First-principles data

Formula  Symmetry  System  Functional  Electron affinity χ [eV]
trigonal PdTe2  P-3m1  (10-10) surface plane, 3.5 Å film  optB88-vdW  4.39
Pb2SnSe3  P-3m1  (11-20) surface, 8.6 Å film  HSE06  3.39
CdSiBi2  I-42d  (110) surface, 4.6 Å film  HSEsol  4.14
Cd3ZnSSe3  Cm  (010) surface, 6.2 Å film  WC  3.83
trigonal HfSSe  P3m1  freestanding sheet, 2 layers  PBE+D3(BJ)  5.04
trigonal ordered CdSe0.5Te0.5  P3m1  (11-20) surface plane, 4.5 Å film  HSE06@PBE  3.38
PbSnS2  -  sheet  GGA-PBEsol  3.19
CuPt-type In0.5Ga0.5P  -  (11-20) surface plane, 6.0 Å film  PBEsol+D3(BJ)  4.87